DFT results

Mo4S3Se3Te2 (Pm), neutral Mo vacancy (site 1 of 4), 24-atom cell, from the pure elements / DFT (LDA) (remark: doubtful: it includes the strain energy of another functional's geometry) / defect formation energy: 5.52 eV